Simulation summary

Y₂PtS (No. 63) was studied in r2SCAN, where its E_f equals -1.80 eV/atom.

Within r2SCAN, the (103) surface of Zr2Ag (I4/mmm) is found to have a work function of 3.92 eV.

Within r2SCAN, the CdGa₄Sb₄Se(152) surface (No. 44) is found to have a surface energy of 0.50 J m-2.

Ti₅Mn₇ (No. 164) was studied in r2SCAN, where its mean E_vac for a set of vacancies equals 1.65 eV.